Calculated properties

formula & system & method & remark & result \\
\hline
slab model of the orthorhombic Pca21 ZrO$_2$ (111) surface (free-standing, 6 cation layers) & polar axis c, OH⁻ and H⁺ added on the positive and negative faces (1 × each), co-doped 2 Al for Zr and 1 O vacancy per 46 Å² cell, dopants in the positive face's top cation layer & LDA on r²SCAN+rVV10 geometries & not checked against measurements; includes a lasting rearrangement of the host; sensitive to the arrangement of H & change on doping in the vacuum-level step (polarization's positive face minus polarization's negative face) 0.75 eV \\
m-Hf$_{0.5}$Zr$_{0.5}$O$_2$ (001) slab in vacuum (P21/c, 6 cation layers) & Hf/Zr alternating planes, 2×1 cell, bare surfaces, 2 La_Hf and 1 V_O per 53 Å² cell, dopants in the central layers & r²SCAN on r²SCAN+rVV10 geometries & not checked against measurements; its sign can depend on which middle layer the dopants took & change on doping in the vacuum-level step (face with the higher vacuum level before doping minus face with the lower vacuum level before doping) -0.24 eV \\